Within HSE12s, a neutral missing tellurium atom (v_{Te}) (site 7 of 7) in rhombohedral MgCd5ZnTe7 [R3m] (42-site supercell) is found to have a calculated width of the largest electronic gap close to E_F of 1.663 eV and a calculated E_gap (HOMO-LUMO) of 1.663 eV.

Within DFT (r2SCAN), tetragonal Pt2ZnGa2(100) [P4/mbm] (slab thickness = 6.9 Å) is found to have a γ_surf of 1.49 J/m².